Zn vacancy with added 2 H near the interface of amorphous Al2O3 on ZnO(11-20), located in ZnO, interface 1 at a distance of 2.3 Å by HSE06 (remark: one site in one model; this method missed its lab check) => isotropic part of the 17O hyperfine tensor at the atom with the largest spin, charge state +1 -63.8 MHz
indium substituting for silicon near the interface of amorphous SiO2 on amorphous InGaZnO4, interface 1, depth 1.4 Å into a-SiO2, 4 oxygen neighbors by HSE06 (remark: one site in one model; this method missed its lab check) => isotropic part of the 17O hyperfine tensor at the atom with the largest spin, charge state +1 -24.7 MHz
gallium substituting for hafnium near the interface of amorphous HfO2 on amorphous InGaZn4O7, interface 2, depth 2.1 Å into a-HfO2, 8 oxygen neighbors by HSE06 (remark: one site in one model; this method missed its lab check) => isotropic part of the 17O hyperfine tensor at the atom with the largest spin, charge state 0 -77.6 MHz
interstitial O near the interface of orthorhombic Hf0.5Zr0.5O2(100) on amorphous Al2O3, 4.7 Å into the orthorhombic Hf0.5Zr0.5O2 from interface 2, bonded to 1 Hf + 2 Zr at charge 0, bonded to 2 Hf + 2 Zr at charge -2 by HSE06 (remark: one site in one model; the defect moves or rebonds away from this site; its depth differs with its charge; this method missed its lab check) => isotropic part of the 17O hyperfine tensor at the atom with the largest spin, charge state -1 -66.7 MHz
O_i near the a-HfO2/a-InGaZnO4 interface, 0.0 Å into amorphous HfO2 from interface 1, bonded to 2 O at charge +2 and to 1 Ga + 1 Hf + 1 Zn at charge -2 by HSE06 (remark: one site in one model; this method missed its lab check) => isotropic part of the 17O hyperfine tensor at the atom with the largest spin, charge state +1 -45.2 MHz
O_i near the a-Al2O3/a-InGaZnO4 interface, 1.5 Å into the amorphous InGaZnO4 from interface 2, bonded to 1 In + 2 O at charge +2, bonded to 1 Al + 1 Ga + 1 In + 1 Zn at charge -2 by HSE06 (remark: one site in one model; this method missed its lab check) => isotropic part of the 17O hyperfine tensor at the atom with the largest spin, charge state +1 -51.5 MHz
F_i near the a-Al2O3/a-InGaZn4O7 interface, 5.3 Å deep in the amorphous Al2O3 measured from interface #1, number of Al bonds 2 for charge +1 e and 1 for charge -1 e by HSE06 (remark: one site in one model; this method missed its lab check) => isotropic part of the 17O hyperfine tensor at the atom with the largest spin, charge state 0 -42.2 MHz
interstitial H near the SiO2/Al0.25Ga0.75N interfaces on both polar faces, 3.6 Å on the a-SiO2 side of interface 1, Al0.25Ga0.75N(0001) metal face, +1 state bonded to 1 O, -1 state bonded to 1 Si by HSE06 (remark: one site in one model; the defect moves or rebonds away from this site; this method missed its lab check) => isotropic part of the 17O hyperfine tensor at the atom with the largest spin, charge state 0 -30.1 MHz
near-interface Al_In plus F in an a-HfO2/a-In2O3 stack, 6.7 Å into the a-In2O3 from interface 1 by HSE06 (remark: one site in one model; this method missed its lab check) => isotropic part of the 17O hyperfine tensor at the atom with the largest spin, charge state +2 -50.1 MHz
O_i near the a-HfO2/a-Al2O3 interface, site in a-Al2O3 at 5.1 Å from interface no. 2, bound to 2 O in the +2 state and to 3 Al in the -2 state by HSE06 (remark: one site in one model; its depth differs with its charge; this method missed its lab check) => isotropic part of the 17O hyperfine tensor at the atom with the largest spin, charge state +1 -45.7 MHz